Simulation summary

the gas-phase oxygen transfer RhH(PF3)3 + N2O → RhH(O)(PF3)3 + N2 | ωB97X-D3(BJ) (remark: a species has a lower, rearranged form; a species is a high-lying triplet, not what would really form) | S(products) − S(reactants) at 298 K and 1 bar 9.0 J/(mol K) | ZPE correction to ΔH_rxn -9.8 kJ mol⁻¹
the gas-phase protolysis W(CH3O)Cl4 + CH3OH → W(CH3O)2Cl3 + HCl | ωB97X-D3(BJ) | S(products) − S(reactants) at 298 K and 1 bar -23.8 J/(mol K) | ZPE correction to ΔH_rxn -8.8 kJ mol⁻¹
the gas-phase ligand exchange Sb(N(CH3)2)3 + Si2H6 → SbH(N(CH3)2)2 + CH3N(CH3)SiH2SiH3 | ωB97X-D3(BJ) | S(products) − S(reactants) at 298 K and 1 bar 33.1 J/(mol K) | ZPE correction to ΔH_rxn 1.4 kJ mol⁻¹
the gas-phase protolysis Ta(N(CH3)2)5 + H2O2 → Ta(N(CH3)2)4(OOH) + HN(CH3)2 | ωB97X-D3(BJ) | S(products) − S(reactants) at 298 K and 1 bar 17.4 J/(mol K) | ZPE correction to ΔH_rxn 3.5 kJ mol⁻¹